- 2H-MoSe2 (P63/mmc), Sc on Mo's site: HSE (remark: less sure for a partly filled d or f shell; a charge may not be stable; not checked against measurements) transition level above valence band (-2/-3) 1.41 eV, transition level below conduction band (-2/-3) 0.00 eV
- reaction Mo(PhEt)2* + O* → Mo(PhEt)* + cyclo[C(CH2CH3)(O)CHCHCHCHCH]* on Mo(321) precovered with 7.8 O per nm², 1.67 nm² cell, PhEt: ethylbenzene: harmonic transition-state theory on optB88-vdW//rev-vdW-DF2 (remark: the same calculation in rev-vdW-DF2 missed its lab check on clean surfaces' barriers; a pose with a barely broken bond is lower; an adsorbate's ring lies on the surface, and has nearly left its metal; an adsorbed state may be short-lived; the layer rearranges into a higher form than its reference, and a lower one may exist; the barrier may be far too high, as the path may not begin at the reactant's lowest pose; the path may rise further; the barrier may be too low, as DFT didn't follow the whole path; a lower path may have been missed; only an estimate, as no saddle converged; may be too fast, as any rise to the separated fragments isn't counted) log10 of the forward rate constant in s⁻¹ (200 °C, per site at unit coverages) -32.1, log10 of the forward rate constant in s⁻¹ (300 °C, per site at unit coverages) -24.6, log10 of the forward rate constant in s⁻¹ (400 °C, per site at unit coverages) -19.3
- oxidation of the In–P bond in the InP cluster model In(OH)₂(H₂O)-PH₂ by H₂O₂ in aqueous solution, with 4 extra water molecules treated explicitly, 1 mol L⁻¹ etchant, oxidation via a multistep mechanism: ωB97M-V/SMD//B3LYP-D4 (remark: this method missed its lab check; probably too high, as this functional overestimates saddles with a long O-O bond; includes the metal's uptake of water; the metal may hold too few waters) electronic energy of the first transition state relative to the separated reactants (P-O forms, O-O breaks and 2 H transfers) 48.2 kJ/mol
- Si–Si bond cleavage in the silicon cluster model Si(SiH₃)₂F-SiH₃ by HF₂⁻ in the presence of NH₄⁺ in aqueous solution, 3 additional explicit water molecules, 1 M preassociated etchant, associative pathway: PBE0-D3(BJ)/SMD//B3LYP-D4 (remark: this method missed its lab check; the change with temperature is unreliable) log10 of the Eyring rate per bond in s⁻¹ (80 °C, 1 mol/L of preassociated etchant) -2.6
- initially bare tetragonal SrTiO3(001), TiO2-ended, after replacing 2.5 O per nm² by S, 1.21 nm² cell: r²SCAN+rVV10 (remark: a rebuilt layer, which a real surface needn't reach) highest occupied level of the slab's upper half (relative to vacuum) -6.17 eV, lowest unoccupied level of the slab's upper half (relative to vacuum) -3.73 eV
- rhombohedral yttrium oxyfluoride, Re-for-Y substitution, Δμi = 0 for all elements, relative to the elemental phases: HSE (remark: a hybrid suits this metal reservoir poorly; not checked against measurements) formation energy with Fermi level in mid gap 8.66 eV, most stable charge with Fermi level in mid gap 2 e, formation energy with Fermi level at valence band top (charge +4) -0.90 eV, formation energy with Fermi level at valence band top (charge +3) 0.13 eV, formation energy with Fermi level at valence band top (charge +2) 2.02 eV, formation energy with Fermi level at valence band top (charge +1) 5.81 eV
- S diffusion along the Σ9 (114)[11̄0] STGB in fcc Rh: r²SCAN (remark: this method missed its lab check) segregation energy from its most stable site in bulk Rh (negative if bound) -1.01 eV
- zinc-blende ZnS (F4̄3m), Ti-for-Zn substitution, total spin moment of 0 μB in the +2 charge state and 1 μB in the +1 charge state: HSE (remark: such barriers missed their lab check, and real ones can be far lower) classical capture barrier from the configuration-coordinate curves (hole capture at charge +1) 0.01 eV, Marcus capture barrier (hole capture at charge +1) 0.01 eV
- orthorhombic (Pca2_1) Hf₀.₅Zr₀.₅O₂(001) ferroelectric capacitor with Mo(110) electrodes at zero bias, 8 cation planes thick, ordered alloy, bcc Mo strained to fit the film, abrupt single-domain model, polarization counted from cubic fluorite, with Ti in place of all the outermost cations at its top interface, polarized toward the top interface: LDA on r²SCAN+rVV10 geometries (remark: the same calculation in HSE06 missed its lab check) electron barrier (interface that the polarization points toward) 1.86 eV
- amorphous Ga-Zn oxide (Ga:Zn = 1:5), O atom (bonded to 1 Ga and 3 Zn at 1.87 to 2.09 Å) (the higher in coupling of 2 such), defect-free, quenched sample 4: HSE06 on r²SCAN geometries (remark: such values missed their lab check; a learned potential made the glass; the sign means little, as η is near 1) quadrupole coupling C_Q of ¹⁷O 2.82 MHz
- 2H-tungsten disulfide (P6₃/mmc), pair made of the S vacancy and an interstitial H atom, 2H phase, experimental lattice constants, charge state -1, C_3v symmetry: GGA-PBEsol (remark: the ground state's spin is unsure) mean distance from H to 3 W neighbours (for the defect's H) 2.035 Å
- reaction step from Al(CH₃)₃Cl* and NiCl* to Al(CH₃)₂Cl* and Ni(CH₃)Cl* on the Ni(111) facet: harmonic transition-state theory on rev-vdW-DF2 (remark: this method missed its lab check on barriers; a bond is so stretched that an adsorbate may be little more than its pieces; a pose with a barely broken bond is lower; the path may rise further; the path may not begin at the reactant's pose; only an estimate, as no saddle converged) log10 of the backward rate constant in s⁻¹ (300 °C, per site at unit coverages) 6.0